[PBEsol + a wind-force scattering model] niobium (#229), exchange of a solute V atom with a neighboring Nb vacancy, 2.86 Å jump with fractional vector 0.5, 0.5, 0.5 (remark: the same calculation in r2SCAN missed its lab check; not relaxed in its magnetic state; its sign is often wrong in transition metals): electron-wind coefficient K = Z*_wind ρ for current along the jump (negative for a push along the electron flow) = 87 μΩ cm
[RPBE + a wind-force scattering model] Al8Mo3 (#12), exchange of a host Al atom with a neighboring Al vacancy, 2.71 Å jump with fractional vector 0.26, 0, -0.08, from the 4i Al site whose nearest neighbor is Al at 2.68 Å to an equivalent one, cell with β = 101° (remark: the same calculation in r2SCAN missed its lab check; the scattering model may not suit this case; may be far off, as the crystal has few carriers; its sign is often wrong in transition metals): electron-wind coefficient K = Z*_wind ρ for current along the jump (negative for a push along the electron flow) = 4406 μΩ cm
[r²SCAN + a wind-force scattering model] Al3Hf (#139), exchange of a host Al atom with a neighboring Al vacancy, 2.96 Å jump with fractional vector 0, -0.5, 0.25, from the 2b Al site to the 4d Al site, D022 structure (remark: this method missed its lab check; the scattering model may not suit this case; its sign is often wrong in transition metals): electron-wind coefficient K = Z*_wind ρ for current along the jump (negative for a push along the electron flow) = -282 μΩ cm, electron-wind coefficient K = Z*_wind ρ for current along c (negative for a push along the electron flow) = -303 μΩ cm, electron-wind coefficient K, wind effective charge times resistivity, for current perpendicular to c (negative for a force along the electron flow) = -255 μΩ cm
[LAK + a wind-force scattering model] ruthenium (#194), hop of a single Pt impurity into an adjacent Ru vacancy, 2.64 Å jump with fractional vector 0.33, 0.67, 0.5 (remark: the same calculation in r2SCAN missed its lab check; its sign is often wrong in transition metals): electron-wind coefficient K = Z*_wind ρ for current along the jump (negative for a push along the electron flow) = 29 μΩ cm
[RPBE + a wind-force scattering model] lutetium monosilicide (#63), exchange of a host Lu atom with a neighboring Lu vacancy, 3.43 Å jump with fractional vector 0, -0.28, -0.5 (remark: the same calculation in r2SCAN missed its lab check; its sign is often wrong in transition metals): electron-wind coefficient K = Z*_wind ρ for current along the jump (negative for a push along the electron flow) = -119 μΩ cm
[RPBE + a wind-force scattering model] gold (#225), hop of a single Co impurity into an adjacent Au vacancy, 2.92 Å jump with fractional vector 0, 0.5, 0.5 (remark: the same calculation in r2SCAN missed its lab check; rough, as its electronic state may switch along the path; two electronic states nearly tie, and the other would give another value; the functionals differ widely): electron-wind coefficient K = Z*_wind ρ for current along the jump (negative for a push along the electron flow) = -51 μΩ cm
[r²SCAN + a wind-force scattering model] Al2Ca (#227), exchange of a host Al atom with a neighboring Al vacancy, 2.82 Å jump with fractional vector 0, 0.25, 0.25 (remark: this method missed its lab check): electron-wind coefficient K = Z*_wind ρ for current along the jump (negative for a push along the electron flow) = -323 μΩ cm
[r²SCAN + a wind-force scattering model] palladium monosilicide (#62), exchange of a host Pd atom with a neighboring Pd vacancy, 2.88 Å jump with fractional vector -0.5, 0, 0.12 (remark: this method missed its lab check; its sign is often wrong in transition metals): electron-wind coefficient K = Z*_wind ρ for current along the jump (negative for a push along the electron flow) = -148 μΩ cm, electromigration wind-force coefficient K, Z*_wind × ρ, with j ∥ a (negative = force in the direction of electron flow) = -118 μΩ cm
[PBEsol + a wind-force scattering model] molybdenum (#229), hop of a single Re impurity into an adjacent Mo vacancy, 2.73 Å jump with fractional vector 0.5, 0.5, 0.5 (remark: the same calculation in r2SCAN missed its lab check; the scattering model may not suit this case; its sign is often wrong in transition metals): electron-wind coefficient K = Z*_wind ρ for current along the jump (negative for a push along the electron flow) = 46 μΩ cm
[PBEsol + a wind-force scattering model] copper dialuminide (#140), exchange of a host Cu atom with a neighboring Cu vacancy, 2.4 Å jump with fractional vector 0, 0, -0.5 (remark: the same calculation in r2SCAN missed its lab check): electron-wind coefficient K = Z*_wind ρ for current along the jump (negative for a push along the electron flow) = -155 μΩ cm
[LAK + a wind-force scattering model] Al (Fm-3m), jump of one solute Sn atom into a neighboring Al vacancy, 2.83 Å jump with fractional vector 0, 0.5, 0.5 (remark: the same calculation in r2SCAN missed its lab check): electron-wind coefficient K = Z*_wind ρ for current along the jump (negative for a push along the electron flow) = -159 μΩ cm
[LAK + a wind-force scattering model] Zr3Al (#221), exchange of a host Zr atom with a neighboring Zr vacancy, 3.1 Å jump with fractional vector 0.5, 0, 0.5 (remark: the same calculation in r2SCAN missed its lab check; its sign is often wrong in transition metals): electron-wind coefficient K = Z*_wind ρ for current along the jump (negative for a push along the electron flow) = 51 μΩ cm